Calculated properties

[one-shot HSE06 on r²SCAN+rVV10 orbitals and geometries] freestanding (101)-oriented tetragonal HfO₂ (P42/nmc) thin film with a thickness of 6 cation layers, orientation given for a 3.6 × 3.6 × 5.2 Å bulk cell, uncapped, beryllium doping in the second cation plane, 1 Be in place of Hf with 1 oxygen vacancy per 45 Å² cell (remark: the same calculation in r2SCAN+rVV10 missed its lab check; the doped film is only metastable; the doped film is only metastable with the dopants in the middle): segregation energy from the film's middle (negative if favorable) = -1.706 eV per Be